AM05 gives MgNbCo$_{2}$ [#123] (remark: doubtful) a mean Fermi velocity of 2.443 10⁵ m/s.
DFT (PBEsol) gives AuInSb$_{2}$ [#99] (remark: doubtful) a mean Fermi velocity of 9.042 10⁵ m/s.
rSCAN gives In2NAs [P3m1] (+3% biaxial strain in the (10-10) plane) (remark: doubtful) a mean Fermi velocity of 3.956 10⁵ m/s.
r2SCAN meta-GGA gives LiMg [#187] (remark: doubtful) a mean Fermi velocity of 8.867 10⁵ m/s.
HSE12s predicts that MgScIrPt [#216] has a mean Fermi velocity of 5.087 10⁵ m/s.
HISS gives AgIn$_{2}$Sn [#8] a mean Fermi velocity of 9.862 10⁵ m/s.
DFT (PBEsol) predicts that YCuP2 [I-4m2] (remark: doubtful) has a mean Fermi velocity of 4.535 10⁵ m/s.
vdW-DF2 predicts that ZrCdGa$_{2}$ [#123] (remark: doubtful) has a mean Fermi velocity of 6.603 10⁵ m/s.
BEEF-vdW predicts that InAgAs$_{2}$ [#10] (remark: doubtful) has a mean Fermi velocity of 6.504 10⁵ m/s.
r2SCAN meta-GGA predicts that MgTiPt2 [P4/mmm] (remark: doubtful) has a mean Fermi velocity of 5.520 10⁵ m/s.
DFT (PBEsol) predicts that Ba$_{2}$ZnCu [#123] (remark: doubtful) has a mean Fermi velocity of 3.669 10⁵ m/s.
r2SCAN meta-GGA gives CaZn$_{2}$Sn [#225] (remark: doubtful) a mean Fermi velocity of 7.034 10⁵ m/s.